Simulation summary

Q: What does PBEsol give for the (11-20) surface of RhLiRb2Br6 [P-3m1, #164] (film thickness 10.9 Å)?
A: The γ_surf is 0.15 J m⁻².

Q: What does PBEsol give for Ni_Fe in Co2FeMn [P4/mmm, #123] (Ni doping level: 12.5%)?
A: The density of states within about 0.4 eV of the Fermi energy is 0.796 states/eV per atom, the spin polarization ratio near the Fermi energy is 19.82 %, the M_tot per cell is 67.67 μ_B and the highest spin moment of any atom is 2.812 μ_B.